[r2SCAN meta-GGA] CrB-type CaSi (space group Cmcm, no. 63): ρ = 2.39 g/cm³, energy above the convex hull of competing phases = -64 meV per atom, cohesive energy = 3.98 eV atom⁻¹, DOS at the Fermi level = 0.37 per eV per atom [measured: density = 2.39 g/cm³]
[r²SCAN+D4] Bi4PtBr4 (space group C2/m): magnetization M = 0.00 μB per atom
[r2SCAN meta-GGA] rhombohedral YbZrO3 (space group R-3, no. 148): elastic shear modulus = 60 GPa, Young's modulus of elasticity = 158 GPa
[r2SCAN meta-GGA] FeGaF6 (space group R-3): compression modulus = 34 GPa
[r²SCAN+U] rhombohedral Cs3V4F12 (space group R3m, no. 160) (remark: the magnetic order is undecided): magnetization M = 0.00 μB per atom
[r2SCAN meta-GGA] double perovskite Ba2ZnMoO6: theoretical minimum direct band gap = 2.71 eV
[GGA-PBE] B2 LaMg (space group Pm-3m, no. 221): ρ = 4.34 g/cm³, energy above the convex hull of competing phases = -22 meV per atom, cohesive energy = 2.98 eV atom⁻¹, DOS at the Fermi level = 1.11 per eV per atom
[r²SCAN+rVV10] hexagonal KNa2Cu3Te3 (space group P-6m2, no. 187): cell volume per atom = 24.8 Å3/atom